First-principles data

Hf3C2Te in P63/mmc, #194 (spin-orbit: if heavy) was studied in Ziman's formula (on r2SCAN's electron-phonon coupling, with PBEsol's spin-orbit correction), where its rise of the phonon-limited resistivity with temperature at 300 K in r2SCAN, with any correction for spin-orbit coupling equals 0.419 % per K.
ScTaC2 in R-3m, #166 (spin-orbit: if heavy) was studied in Ziman's formula (on r2SCAN's electron-phonon coupling, with PBEsol's spin-orbit correction), where its rise of the phonon-limited resistivity with temperature at 300 K in r2SCAN, with any correction for spin-orbit coupling equals 0.474 % per K.
Within Ziman's formula (on r2SCAN's electron-phonon coupling, with PBEsol's spin-orbit correction), IrPt in R-3m is found to have a rise of the phonon-limited resistivity with temperature at 300 K in r2SCAN, with any correction for spin-orbit coupling of 0.353 % per K.
Hf2BTe MAX phase (spin-orbit: if heavy) was studied in Ziman's formula (on r2SCAN's electron-phonon coupling, with PBEsol's spin-orbit correction), where its rise of the phonon-limited resistivity with temperature at 300 K in r2SCAN, with any correction for spin-orbit coupling equals 0.397 % per K.
TaNb2Ga2 in P4/mbm, #127 (spin-orbit: if heavy) was studied in Ziman's formula (on r2SCAN's electron-phonon coupling, with PBEsol's spin-orbit correction), where its rise of the phonon-limited resistivity with temperature at 300 K in r2SCAN, with any correction for spin-orbit coupling equals 0.370 % per K.
YThN2 in I41/amd, #141 (spin-orbit: if heavy) was studied in Ziman's formula (on r2SCAN's electron-phonon coupling, with PBEsol's spin-orbit correction), where its rise of the phonon-limited resistivity with temperature at 300 K in r2SCAN, with any correction for spin-orbit coupling equals 0.433 % per K.
V2ReTc in Fm-3m (spin-orbit: if heavy) was studied in Ziman's formula (on r2SCAN's electron-phonon coupling, with PBEsol's spin-orbit correction), where its rise of the phonon-limited resistivity with temperature at 300 K in r2SCAN, with any correction for spin-orbit coupling equals 0.398 % per K.
Within Ziman's formula (on r2SCAN's electron-phonon coupling, with PBEsol's spin-orbit correction), SrSc3Te6 in C2/m, #12 (spin-orbit: if heavy) is found to have a rise of the phonon-limited resistivity with temperature at 300 K in r2SCAN, with any correction for spin-orbit coupling of 0.356 % per K.
TiP-type HfAs (spin-orbit: if heavy) was studied in Ziman's formula (on r2SCAN's electron-phonon coupling, with PBEsol's spin-orbit correction), where its rise of the phonon-limited resistivity with temperature at 300 K in r2SCAN, with any correction for spin-orbit coupling equals 0.354 % per K.
Within Ziman's formula (on r2SCAN's electron-phonon coupling, with PBEsol's spin-orbit correction), ScZrSb2 in P4/mmm, #123 (spin-orbit: if heavy) is found to have a rise of the phonon-limited resistivity with temperature at 300 K in r2SCAN, with any correction for spin-orbit coupling of 0.353 % per K.
Within Ziman's formula (on r2SCAN's electron-phonon coupling, with PBEsol's spin-orbit correction), LaTh3C2N2 in R-3m, #166 (spin-orbit: if heavy) is found to have a rise of the phonon-limited resistivity with temperature at 300 K in r2SCAN, with any correction for spin-orbit coupling of 0.412 % per K.
Zr2TlC in R-3m (spin-orbit: if heavy) was studied in Ziman's formula (on r2SCAN's electron-phonon coupling, with PBEsol's spin-orbit correction), where its rise of the phonon-limited resistivity with temperature at 300 K in r2SCAN, with any correction for spin-orbit coupling equals 0.392 % per K.
Pt7Se8 in P-3m1, #164 (spin-orbit: if heavy) was studied in Ziman's formula (on r2SCAN's electron-phonon coupling, with PBEsol's spin-orbit correction), where its rise of the phonon-limited resistivity with temperature at 300 K in r2SCAN, with any correction for spin-orbit coupling equals 0.354 % per K.
TaMo2 in P-3m1, #164 (spin-orbit: if heavy) was studied in Ziman's formula (on r2SCAN's electron-phonon coupling, with PBEsol's spin-orbit correction), where its rise of the phonon-limited resistivity with temperature at 300 K in r2SCAN, with any correction for spin-orbit coupling equals 0.378 % per K.
Within Ziman's formula (on r2SCAN's electron-phonon coupling, with PBEsol's spin-orbit correction), Ta3C2N in R-3m, #166 (spin-orbit: if heavy) is found to have a rise of the phonon-limited resistivity with temperature at 300 K in r2SCAN, with any correction for spin-orbit coupling of 0.415 % per K.
Ta2WMo3 in P4mm, #99 (spin-orbit: if heavy) was studied in Ziman's formula (on r2SCAN's electron-phonon coupling, with PBEsol's spin-orbit correction), where its rise of the phonon-limited resistivity with temperature at 300 K in r2SCAN, with any correction for spin-orbit coupling equals 0.375 % per K.
V3WRe in I4mm, #107 (spin-orbit: if heavy) was studied in Ziman's formula (on r2SCAN's electron-phonon coupling, with PBEsol's spin-orbit correction), where its rise of the phonon-limited resistivity with temperature at 300 K in r2SCAN, with any correction for spin-orbit coupling equals 0.397 % per K.
ReTcB4 in Pmmn, #59 (spin-orbit: if heavy) was studied in Ziman's formula (on r2SCAN's electron-phonon coupling, with PBEsol's spin-orbit correction), where its rise of the phonon-limited resistivity with temperature at 300 K in r2SCAN, with any correction for spin-orbit coupling equals 0.469 % per K.
Within Ziman's formula (on r2SCAN's electron-phonon coupling, with PBEsol's spin-orbit correction), Hf4Al4C7 in P-3m1 (spin-orbit: if heavy) is found to have a rise of the phonon-limited resistivity with temperature at 300 K in r2SCAN, with any correction for spin-orbit coupling of 0.495 % per K.
RhSn in P-62m, #189 (spin-orbit: if heavy) was studied in Ziman's formula (on r2SCAN's electron-phonon coupling, with PBEsol's spin-orbit correction), where its rise of the phonon-limited resistivity with temperature at 300 K in r2SCAN, with any correction for spin-orbit coupling equals 0.353 % per K.
Within Ziman's formula (on r2SCAN's electron-phonon coupling, with PBEsol's spin-orbit correction), HfZrAl5Si in Pmm2 (spin-orbit: if heavy) is found to have a rise of the phonon-limited resistivity with temperature at 300 K in r2SCAN, with any correction for spin-orbit coupling of 0.399 % per K.
Within Ziman's formula (on r2SCAN's electron-phonon coupling, with PBEsol's spin-orbit correction), SrAuAl3 in I4mm (spin-orbit: if heavy) is found to have a rise of the phonon-limited resistivity with temperature at 300 K in r2SCAN, with any correction for spin-orbit coupling of 0.374 % per K.
HfTaSb in Pnma, #62 (spin-orbit: if heavy) was studied in Ziman's formula (on r2SCAN's electron-phonon coupling, with PBEsol's spin-orbit correction), where its rise of the phonon-limited resistivity with temperature at 300 K in r2SCAN, with any correction for spin-orbit coupling equals 0.350 % per K.
WPt2 in Immm (spin-orbit: if heavy) was studied in Ziman's formula (on r2SCAN's electron-phonon coupling, with PBEsol's spin-orbit correction), where its rise of the phonon-limited resistivity with temperature at 300 K in r2SCAN, with any correction for spin-orbit coupling equals 0.352 % per K.